Mn5(SO3)2(SO4)(OH)4·2H2O (P2_1/m, no. 11)
functional: r2SCAN+U
density-of-states mass of conduction electrons: 0.53 m0
conduction band effective density of states Nc at 300 K: 9.6e+18 cm⁻³
gap to the next-higher conduction band in the same spin channel: 0.56 eV
absolute energy difference between the majority- and minority-spin conduction band edges: 0.12 eV
effective hole mass: 25 m0
m*_DOS,h: 10 m0

As1 C1 Cu1 Na2 O7 (P2_1/m, no. 11)
functional: r²SCAN
m*h (14° off [101]): 44 m0

K2 Mn1 S4 Ti1 (Fddd, no. 70)
functional: r2SCAN+rVV10
Ti–S nearest-neighbor distance: 2.27 Å
Mn–S nearest-neighbor distance: 2.35 Å
K–S nearest-neighbor distance: 3.44 Å

Al7 Cu4 Mg3 (C2/m, no. 12)
functional: r²SCAN
Cu 3d partial density of states at the Fermi level per eV per Cu atom: 0.065
Al 3p partial density of states at the Fermi level per eV per Al atom: 0.30

Hf3PtCu2 (P-3m1)
functional: r²SCAN
ħω_p: 3.28 eV
rms Fermi velocity ⟨v_F²⟩^(1/2): 2.95 ×10⁵ m/s
ρ·λ: 14.6 ×10⁻¹⁶ Ω m²
lowest free-carrier plasma energy: 2.86 eV
highest plasma frequency ωp in any direction: 3.47 eV
best-axis ρλ: 13.3 ×10⁻¹⁶ Ω m²

Mg1 Rh6 Sb3 Si1 (P-6m2, no. 187)
functional: r²SCAN
formation energy: -0.6 eV per atom

lead monoxide (Cmcm, no. 63)
functional: r2SCAN+rVV10
hole effective mass along [100]: 0.56 m0
mh* along c: 0.62 m0
b-axis hole mass mh,b: 2.8 m0

Bi2 Mo1 Sc6 (P-62m, no. 189)
functional: r²SCAN
Vzz at the Mo nucleus: 12.0 ×10²¹ V/m²
ηQ(Mo): 0.00
magnitude of CQ(Mo): 6.38 MHz
maximum molybdenum nuclear quadrupole resonance (NQR) frequency: 1.91 MHz
Vzz at the Bi nucleus: 0.35 ×10²¹ V/m²
ηQ(Bi): 0.00

YMnInTe3 (Cmcm)
functional: r2SCAN+rVV10
effective electron mass in the c direction: 0.92 m0
electron effective mass me* along the b direction: 1.6 m0
me* along a: 1.9 m0

Ag1 Ba2 F8 (Immm, no. 71)
functional: r²SCAN
B0: 48 GPa

Cl8 K1 Tl1 Zn2 (C2/m, no. 12)
functional: HSE
calculated minimum direct band gap: 2.83 eV
calculated electronic band gap Eg with SOC included: 2.79 eV
calculated SOC-corrected minimum direct gap: 2.82 eV

C19H14NP (P-1, no. 2)
functional: r2SCAN+rVV10
bulk-to-shear modulus ratio: 2.67
compressional wave velocity: 3.51 km/s
vt: 1.75 km/s
mean sound velocity vm: 1.97 km/s
TD: 271 K
minimum lattice contribution to the thermal conductivity: 0.83 W/mK